{"compound": "interstitial hydrogen in low-density amorphous InGaZnO4 (5.53 g/cm³)", "system": "q = -1, H attached to an O that binds In at 2.18 Å, 2.40 Å and 2.40 Å, with the second-nearest O 1.82 Å from H", "method": "r²SCAN", "remark": "a learned potential made the glass; this method's wavenumbers just missed their lab check", "O-H stretching vibration wavenumber without anharmonic correction [cm-1]": 3276, "O–H bond distance [Å]": 0.989, "QTAIM charge of H [e]": 0.61}